First-principles data

Task: estimate the TASK result for Sc2O2Se [#164].
Answer: directionally averaged hole effective mass (harmonic mean) 0.526 m_0

Measurements on Mo3Ge (Pm-3n) find a formation enthalpy of -21 kJ/mol.
Q: What does hybrid DFT (HSE06) give for A15 Mo3Ge [Pm-3n] (remark: doubtful: it includes the strain energy of another functional's geometry)?
A: The ΔH_f is -0.17 eV atom⁻¹.

Task: estimate the MACE-MPA-0 (machine-learned potential) result for MgLiCsTe2 [#12] (remark: without LO-TO splitting).
Answer: highest Γ-point phonon frequency 337 1/cm

Task: estimate the DFT (PBEsol) result for Zn3SeTe2 [#44].
Answer: directionally averaged hole effective mass (harmonic mean) 0.192 m_0, Hill-averaged shear modulus G_H 25.50 GPa, aggregate Young's modulus Y (VRH) 66.17 GPa, Poisson's ratio (Hill) 0.297 and longitudinal sound velocity v_l (polycrystalline) 3.955 km/s

Q: What does DFT (r2SCAN) give for Hf2ZrCu [P4/mmm]?
A: The room-temperature resistivity is 48.1 micro-ohm cm.

Task: estimate the DFT (PBEsol) result for GaAgAu2 [#139].
Answer: ΔH_f -0.10 eV atom⁻¹

Task: estimate the hybrid DFT (HSE06) result for GaPd3Ba2 [#25].
Answer: D(E) averaged from about 0.2 eV below to about 0.2 eV above E_F 0.353 states/eV per atom, Hill-averaged shear modulus G_H 16.10 GPa, aggregate Young's modulus Y (VRH) 43.53 GPa, Poisson's ratio (Hill) 0.352, longitudinal sound velocity v_l (polycrystalline) 3.205 km/s and v_t (polycrystal) 1.530 km/s

Task: estimate the DFT (PBEsol) result for ordered Ga0.5Al0.5N [#129] (remark: without LO-TO splitting).
Answer: highest Γ-point phonon frequency 713 1/cm